DFT results

Within HSE06, Li2Sc3Ti4N9 (C2/m) is found to have a net magnetization of 0.00 μ_B/atom.